Simulation summary

Ti2Ag [I4/mmm], Pt substituting for Ti, 1 in 18; HSE06; density of states within about 0.4 eV of the Fermi level: 0.523 states/eV per atom
Ca3TlN [Pm-3m], Cd substituting for Ca, 1 in 24; LDA (remark: doubtful); density of states within about 0.4 eV of the Fermi level: 0.673 states/eV per atom
monteponite (CdO), vanadium at the Cd position, 1 in 16; PBEsol; density of states within about 0.4 eV of the Fermi level: 0.173 states/eV per atom; spin polarisation near the Fermi level: 69.15 %; net spin moment of the cell: 1.733 μB; largest spin moment on one atom: 1.372 μB
ordered NbW₀.₂₅Mo₀.₇₅ [#123], Mn at the Mo position (Mn_Mo) (site 1 of 2), 1 in 12; HISS; density of states within about 0.4 eV of the Fermi level: 0.600 states/eV per atom
Pt7Cu5 [C2/m]; HSEsol; density of states within about 0.4 eV of the Fermi level: 0.581 states/eV per atom
Sc5Ru4Rh [P4/mmm], Nb substituting for Sc (site 2 of 3), 1 in 20; r2SCAN; density of states within about 0.4 eV of the Fermi level: 0.651 states/eV per atom
HfNb₂Mo [#216], Ta at the Hf position (Ta_Hf), 1 in 8; mBEEF; density of states within about 0.4 eV of the Fermi level: 1.322 states/eV per atom
PtNi₂Si₃ [#160]; HSE06; density of states within about 0.4 eV of the Fermi level: 0.326 states/eV per atom
9R-BaRuO₃, As at the Ru position (As_Ru) (site 2 of 2), 1 in 6; r2SCAN+SOC; density of states within about 0.4 eV of the Fermi level: 0.515 states/eV per atom
SnPt₇Al₄ [#8], close pair; HISS; density of states within about 0.4 eV of the Fermi level: 0.231 states/eV per atom
MgMnNi₂N [#123]; PBEsol+SOC; density of states within about 0.4 eV of the Fermi level: 0.804 states/eV per atom; largest spin moment on one atom: 2.712 μB; largest orbital moment on one atom, in size: 0.023 μB
SrPt₃Si₂ [#191], In at the Si position (In_Si), 1 in 12; HSE06; density of states within about 0.4 eV of the Fermi level: 0.395 states/eV per atom
NbNi₂Al [#123], Au at the Ni position (Au_Ni), 25% Au; HSEsol; density of states within about 0.4 eV of the Fermi level: 0.535 states/eV per atom
Zr5Ti3Cd4Au4 [Pm]; PBEsol; density of states within about 0.4 eV of the Fermi level: 0.721 states/eV per atom; energy of mixing from Ti2CdAu and Zr2CdAu in the P21/m structure: 8.520 meV/atom
FePd₅Au₂ [#139], Mn at the Fe position (Mn_Fe), 1 in 4; r2SCAN; density of states within about 0.4 eV of the Fermi level: 0.827 states/eV per atom; spin polarisation near the Fermi level: 8.44 %; net spin moment of the cell: 0.315 μB; largest spin moment on one atom: 4.413 μB
FeCoNi₄S₈ [#119], N at the S position (N_S) (next to 1 Co and 3 Ni), 1 in 16; r2SCAN; density of states within about 0.4 eV of the Fermi level: 0.504 states/eV per atom
Pd₄Cu₃As [#139], neutral Pd-on-Cu antisite (Pd_Cu) (next to 1 As, 5 Cu and 8 Pd), 32-atom cell; r2SCAN; density of states within about 0.4 eV of the Fermi level: 0.398 states/eV per atom
Ti₄NbC₄ [#87], B at the C position (B_C), 1 in 16; r2SCAN; density of states within about 0.4 eV of the Fermi level: 0.360 states/eV per atom
HfZrTi₆N₈ [#69]; mBEEF; density of states within about 0.4 eV of the Fermi level: 0.399 states/eV per atom
güggenite (MgCu₂O₃), Bi at the Cu position (Bi_Cu), 12.5% Bi; PBEsol; density of states within about 0.4 eV of the Fermi level: 0.390 states/eV per atom
HfTi3Cr3N7 [R3m]; r2SCAN; density of states within about 0.4 eV of the Fermi level: 0.259 states/eV per atom; spin polarisation near the Fermi level: -33.53 %; largest spin moment on one atom: 2.624 μB
Ti₂Ta₂Co [#139]; r2SCAN (remark: doubtful: the average over energy may be far from the value at the Fermi level itself, and can even change the other way); density of states within about 0.4 eV of the Fermi level: 1.023 states/eV per atom
LaPd₆Bi [#123]; optB88-vdW; density of states within about 0.4 eV of the Fermi level: 0.373 states/eV per atom
Ba₂InGa₃Ge₄ [#115], Cd at the In position (Cd_In), 1 in 4; PBEsol; density of states within about 0.4 eV of the Fermi level: 0.340 states/eV per atom
PuSi₂ [#191], neutral Pu vacancy (V_Pu), 36-atom cell; r2SCAN (remark: not the ground state); density of states within about 0.4 eV of the Fermi level: 1.026 states/eV per atom; spin polarisation near the Fermi level: 52.80 %; net spin moment of the cell: 59.54 μB; largest spin moment on one atom: 5.124 μB
Au₂In₃Sb [#115], Pb at the In position (Pb_In) (site 3 of 3), 8.33% Pb; HSE06; density of states within about 0.4 eV of the Fermi level: 0.317 states/eV per atom
TaNbMo₂S₈ [#25]; OFR2; density of states within about 0.4 eV of the Fermi level: 0.366 states/eV per atom
RhCoPd₂As₂ [#115]; r2SCAN; density of states within about 0.4 eV of the Fermi level: 0.243 states/eV per atom
Y₂Pd₄CuGa₃ [#21], Ag at the Pd position (Ag_Pd) (site 2 of 3), 1 in 12; PBEsol (remark: doubtful: it relaxed to a cell whose proportions differ from the given one's by over 8%); density of states within about 0.4 eV of the Fermi level: 0.528 states/eV per atom
Nb₃W [#166]; r2SCAN; density of states within about 0.4 eV of the Fermi level: 1.093 states/eV per atom
MgPt₉Al₂ [#123], neutral Mg-on-Pt antisite (Mg_Pt) (site 2 of 4), 48-atom cell; OFR2; density of states within about 0.4 eV of the Fermi level: 0.602 states/eV per atom
C15 Laves phase TaV₂; LDA; density of states within about 0.4 eV of the Fermi level: 1.337 states/eV per atom